monoclinic KRbIn2As2O (Cm, no. 8), +0.75% shear strain between [010] and [100] by HSE06 (remark: without LO-TO splitting) → highest-frequency Γ mode without LO–TO splitting 591 cm⁻¹
tetragonal BeCdPb2P4 (I-4, no. 82) by PET-OMAD-S (machine-learned potential) (remark: without LO-TO splitting) → highest-frequency Γ mode without LO–TO splitting 546 cm⁻¹
rhombohedral Pt3S2 (R32, no. 155) by HISS (remark: without LO-TO splitting) → highest-frequency Γ mode without LO–TO splitting 313 cm⁻¹
tetragonal Hg2SeTe (I-42d, no. 122), on the lattice of Cd2SeTe by PBEsol (remark: without LO-TO splitting) → highest-frequency Γ mode without LO–TO splitting 172 cm⁻¹